First-principles data

formula, case, method, remark, ¹¹⁵In quadrupolar coupling constant C_Q [MHz], η_Q
amorphous InGaZnO4, "In atom (with a share of the trapped electrons; neighbours O at 2.21 and 2.41 Å; nearest metal Zn at 3.42 Å; 3.1 Å from the defect) at interstitial H (charge -1; as a hydroxyl; nearest metals Ga at 2.4 Å, In at 2.5 Å, In at 2.7 Å, In at 2.9 Å and In at 3.1 Å)", LAK on r2SCAN geometries, "such values missed their lab check, which had only other elements; a learned potential made the glass; metals trap two of the electrons, and in HSE06 such forms are almost never as stable as charge +1; includes a lasting rearrangement of the glass", -305, 0.55